Computed values

When Al₂BN₃ (P2₁) is calculated with r2SCAN, the crystallographic density D_x is 3.00 g/cm³, the E_compound − E_competing phases is 203 meV per atom and the atomisation energy per atom is 5.97 eV atom⁻¹.
We ran r2SCAN+rVV10 on RhVS3 (P21/m) and found that its computed E_gap is 0.53 eV.
We ran r2SCAN on Fe6TeO12 (R-3) and found that its formation energy per atom is -1.50 eV atom⁻¹.
When CuNiFeKrS₄ (C2/m) is calculated with r2SCAN+rVV10, the formation energy per atom is -0.37 eV atom⁻¹.